Simulation summary

Zr2SeTe3 (space group P3m1) was studied in rev-vdW-DF2 (remark: doubtful: it includes the strain energy of another functional's geometry), where its formation enthalpy equals -0.89 eV per atom.